DFT results

With LDA, we obtain for the C_N defect in B1 zirconium nitride (sublattice concentration 1/16) a density of states within about 0.4 eV of the Fermi energy of 0.314 states/eV per atom. With LDA, we obtain for the Va_Ga^{×} defect in Ag2AlGaS4 (I-4, tetragonal) (32-site supercell, all Δμ = 0 relative to the elemental phases) (remark: doubtful: it includes the strain energy of another functional's geometry) an E_form of 4.70 eV. Calculations on K4Na4O2I3Cl (Amm2) with LDA (remark: doubtful) yield a directionally averaged hole effective mass (harmonic mean) of 1.398 m_e. With GGA-PBE, we obtain for C15 TaV2 (Fd-3m) a density of states within about 0.4 eV of the Fermi energy of 1.060 states/eV per atom. Calculations on the S_P defect in Zn2PBr (R3m, rhombohedral) (+1% biaxial strain in the (0001) plane (indexed on the ordered cell), 1 in 7) with PET-OMat-S (machine-learned potential) yield a substitutional energy of -0.63 eV. Calculations on the Ru_Fe defect (next to 4 Co, 4 Fe and 4 Ni) in Fe6Co3PdNi2 (Cmmm, orthorhombic) (doped with 16.7% ruthenium) with LDA yield a density of states within about 0.4 eV of the Fermi energy of 1.207 states/eV per atom, a spin polarization P close to the Fermi level of -2.74 %, a total spin magnetic moment of the cell of 16.55 μ_B and a largest on-site spin moment of 2.522 μ_B. Calculations on a (100)-oriented surface of IrCoGe2 (P21, monoclinic) (9.5 Å thick layer) with PET-OMat-S (machine-learned potential) yield an E_surf of 1.33 J/m^2. With PET-OMat-S (machine-learned potential), we obtain for CoAgAl2 (P4/mmm, tetragonal) a lowest optical-branch frequency at the BZ center (negative for an imaginary mode) of 81.24 1/cm.